Calculated properties

## N vacancy with added H and F near the interface of Al2O3 on GaN(0001), 1.5 Å into the GaN from its (0001) gallium-face interface with Al₂O₃ (interface 1)
r²SCAN results
remark: one site in one model; the defect moves or rebonds away from this site; includes a wider rearrangement of the stack; its depth differs with its charge; not checked against measurements
Eb relative to isolated H and F atoms (positive if bound), charge state q = +2 before and after binding: 6.44 eV
binding energy (positive if bound) relative to a free H atom and a free F atom (Fermi level at mid-gap of GaN): 6.27 eV